Compound	Symmetry	Theory	Calculated smallest direct gap [eV]
BaCoPuS3	Cmcm	HSE06	0.49